Computed values

r²SCAN+rVV10 run on a Si dangling bond (backed by three O) near the interface of SiO2 on Si(110), 4.3 Å into the amorphous SiO2 from interface 2, total charge 0, reaction: Si-H + H2O → Si-OH + H2 (remark: one path at one site in one model; may include a change elsewhere in the stack; the reactants have a lower arrangement; not checked against measurements) finished: energy of the reaction's starting structure, taking the isolated uncharged passivated site plus H2O in vacuum as zero = 0.14 eV